1. CoHF3 [P21/c]: r2SCAN+U computed minimum vertical gap between the valence and conduction bands 3.90 eV
2. WNiP$_2$(0001) surface [P6$_3$/mmc]: r2SCAN meta-GGA (remark: on (0001), nearest to Ni, at a higher saddle than the lowest, with the bond at 1.41 Å) r2SCAN saddle-point energy for H$_2$S dissociation -1.058 eV
3. CuHgInTe$_3$ [C222$_1$]: r2SCAN meta-GGA computed electronic band gap 0.10 eV
4. Zr$_{12}$AgAl$_3$ [P4/mmm]: r2SCAN meta-GGA E$_f$ -0.23 eV per atom
5. Sc2RuAg [Fm-3m], (331) surface: r2SCAN+rVV10 surface energy per unit area 1.77 J m-2
6. NdLuO$_3$ [Pnma]: G₀W₀@r2SCAN (remark: 4f levels left out) computed G0W0 band gap 6.90 eV
7. Ti$_4$CuGa$_5$ [P4/mmm]: r2SCAN meta-GGA net spin moment 0.00 μB per atom
8. Ca$_2$NbO$_4$Cl [Pbcm]: DD-r2SCANH with spin-orbit coupling computed electronic band gap 6.99 eV
9. BiGeTe3 [P-31m]: r2SCAN+D4 sliding barrier ΔE$_{slide}$ 1.64 meV/Å², sliding energy barrier (higher value if there are two interlayer gaps) 1.64 meV/Å²
10. Y$_2$Os [Pnma]: r2SCAN meta-GGA modulus of rigidity 20 GPa, E 57 GPa
11. LaAl$_4$(103) surface [I4/mmm]: r2SCAN+rVV10 surface energy per unit area 0.99 J m-2
12. zircon-type LuVO$_4$(110) surface [I4$_1$/amd]: the study of adsorption in HSE06 (starting from r2SCAN's structures) ΔE$_{ads}$(OH) at the HSE06 level 2.09 eV
13. Th$_2$Al$_3$Si$_4$ [Cmce]: r2SCAN meta-GGA bulk modulus K 98 GPa
14. NaLaTi$_2$O$_6$ [R3]: r2SCAN meta-GGA depth of the hole polaron level 1.15 eV, energy gain upon hole self-trapping 0.341 eV
15. In3Se2S2 [C2/m], (40-1) surface: r2SCAN meta-GGA surface energy per unit area 0.21 J m-2
16. HfTi2N4 [Cmcm], (130) surface: r2SCAN meta-GGA surface energy per unit area 1.65 J m-2